Calculations on a nanosheet of AsSbSe₂Te (parallel-stacked bilayer, Se on top of Se) with r2SCAN (remark: doubtful) yield an E_vac − E_CBM of 4.9 eV.

With rSCAN, we obtain for a sheet of WSSe (remark: doubtful) an E_vac − E_CBM of 3.3 eV.

With SCAN, we obtain for a nanosheet of Bi₂S₃ (bilayer, 0° twist, S over deeper-lying S) an E_vac − E_CBM of 5.3 eV.

With PBE0@PBE, we obtain for a nanosheet of Sb₂Se₃ an E_vac − E_CBM of 4.4 eV.

With LDA, we obtain for a nanosheet of WTe₂ (two monolayers stacked with a 180° twist, tellurium above tungsten) an E_vac − E_CBM of 3.9 eV.

With PBE+D4, we obtain for a nanosheet of Bi₂Se₃ (parallel-stacked bilayer, Se on top of Se) an E_vac − E_CBM of 5.0 eV.

Calculations on a nanosheet of BiAsSe₂Te (two monolayers stacked with a 180° twist, tellurium above selenium) with PBE+D3(BJ) (remark: doubtful) yield an E_vac − E_CBM of 5.2 eV.

Calculations on a nanosheet of Sb₂SSeTe (bilayer, 0° twist, Te atop S) with r²SCAN+D3(BJ) (remark: doubtful) yield an E_vac − E_CBM of 5.6 eV.

Calculations on a nanosheet of CaCl₂ with optB88-vdW yield an E_vac − E_CBM of 2.6 eV.

Calculations on a nanosheet of In₂TeSe (two monolayers stacked with a 180° twist, selenium above indium) with r2SCAN (remark: doubtful) yield an E_vac − E_CBM of 4.1 eV.

With LDA, we obtain for a nanosheet of InGaSeTe (bilayer, 180° twist, Te above a hollow site) (remark: doubtful) an E_vac − E_CBM of 4.7 eV.

Calculations on a nanosheet of GeC (bilayer, 0° twist, C atop Ge) with SCAN (remark: doubtful) yield an E_vac − E_CBM of 2.9 eV.

Calculations on a sheet of GeSb2S4 with LDA (remark: doubtful) yield an E_vac − E_CBM of 5.3 eV.

Calculations on a nanosheet of WSeTe (parallel-stacked bilayer with Te in the hollow position) with HSE06@PBE (remark: doubtful) yield an E_vac − E_CBM of 4.0 eV.

With PBE+D3(BJ), we obtain for a nanosheet of MoSeTe (two monolayers stacked with a 180° twist, tellurium above molybdenum) (remark: doubtful) an E_vac − E_CBM of 4.7 eV.

Calculations on a nanosheet of MoTe₂ (two monolayers stacked with a 180° twist, tellurium above molybdenum) with r2SCAN yield an E_vac − E_CBM of 3.9 eV.

With PBE+rVV10L, we obtain for a nanosheet of ZrS₂ (double layer, interlayer rotation 180°, S over a subsurface S site) an E_vac − E_CBM of 5.3 eV.

Calculations on a nanosheet of PtSSe with PBE (remark: doubtful) yield an E_vac − E_CBM of 4.0 eV.

With PBE+D3, we obtain for a nanosheet of BiSbSeTe₂ (two monolayers stacked with a 180° twist, tellurium above selenium) (remark: doubtful) an E_vac − E_CBM of 5.7 eV.

Calculations on a nanosheet of SnBiSbTe₄ (bilayer, 0° twist, Te over deeper-lying Te) with PW91 (remark: doubtful) yield an E_vac − E_CBM of 4.2 eV.

Calculations on a nanosheet of NiClBr (two monolayers stacked with a 180° twist, chlorine above nickel) with PBE+D3(BJ) (remark: doubtful) yield an E_vac − E_CBM of 5.0 eV.

Calculations on a sheet of Bi2Te3 (two layers, parallel, Te over a deeper Te) with r²SCAN+rVV10 yield an E_vac − E_CBM of 4.4 eV.

Calculations on a nanosheet of SnS₂ (two monolayers stacked with a 180° twist, sulfur above tin) with LDA yield an E_vac − E_CBM of 5.6 eV.

With LDA+SOC, we obtain for a nanosheet of GaS (bilayer, 0° twist, S atop Ga) an E_vac − E_CBM of 4.2 eV.